First-principles data

initially clean InP(110) after adsorption of 4.1 Br atoms per nm², reaction 1/2 Br2(g) → Br(surface), A = 1.47 nm² per surface cell | (RPA+rSE)@PBEsol//r2SCAN+rVV10 (remark: r2SCAN+rVV10 missed its lab check on metals; a rebuilt layer, which a real surface needn't reach) | integral reaction energy at this coverage, averaged from zero coverage: -1.74 eV
GaN(0001) (initially 0.75 ML OH + 0.25 ML H2O filling the Ga top sites) with 8.6 Br atoms per nm² in place of OH, reaction OH(surface) + HBr(g) → Br(surface) + H2O(g), A = 1.05 nm² per surface cell | RPBE//r2SCAN+rVV10 (remark: not checked against measurements; a rebuilt layer, which a real surface needn't reach; the polar slab has an unscreened field; the starting surface has a lower form) | integral reaction energy at this coverage, averaged from zero coverage: -0.27 eV | average reaction energy from 5.7 per nm² to this coverage: 0.38 eV
diamond(100) slab with Cl surface coverage of 19.8 atoms per square nanometre, built from the bare (2×1) surface with symmetric dimers, reaction Cl(g) → Cl(surface), A = 1.01 nm² per surface cell | RPBE//r2SCAN+rVV10 (remark: r2SCAN+rVV10 missed its lab check on metals; a rebuilt layer, which a real surface needn't reach; r2SCAN+rVV10's magnetism here may be an artefact) | integral reaction energy at this coverage, averaged from zero coverage: -1.53 eV
3/4-ML F-covered AlN(0001) (ML = one F per top Al) after uptake of 1.0 HF per nm², reaction HF(g) → HF(surface, split or whole), A = 1.00 nm² per surface cell | RPA@PBEsol//r2SCAN+rVV10 (remark: not checked against measurements; a rebuilt layer, which a real surface needn't reach; the polar slab has an unscreened field) | integral reaction energy at this coverage, averaged from zero coverage: -1.57 eV
I adsorbed on clean Ir(100), coverage 6.8 nm⁻², reaction 1/2 I2(g) → I(surface), A = 1.18 nm² per surface cell | r2SCAN+rVV10 (remark: this method missed its lab check) | integral reaction energy at this coverage, averaged from zero coverage: -2.14 eV | average reaction energy from 3.4 per nm² to this coverage: -1.60 eV
germanium (100)-(2×1) with a single hydrogen on each dimer atom, after 0.8 H per nm² are replaced by chlorine, reaction H(surface) + HCl(g) → Cl(surface) + H2(g), A = 1.28 nm² per surface cell | rev-vdW-DF2//r2SCAN+rVV10 (remark: r2SCAN+rVV10 missed its lab check on metals) | integral reaction energy at this coverage, averaged from zero coverage: -0.71 eV